Q: What does r2SCAN meta-GGA give for a complex of a Ta atom occupying a Sn lattice site and a Zn atom occupying a Sn lattice site in rutile SnO₂ (P4₂/mnm, tetragonal) (in the q = -1 charge state) (remark: such values missed their lab check, which had only other elements)?
A: The initial-state Sn 3d binding-energy shift from the perfect crystal (mean over 2 atoms 4.5 Å from the defect's centre) is -0.42 eV, the initial-state Sn 3d binding-energy shift from the perfect crystal (one atom 4.7 Å from the defect's centre) is -0.66 eV and the initial-state Sn 3d binding-energy shift from the perfect crystal (one atom 4.9 Å from the defect's centre) is -0.20 eV.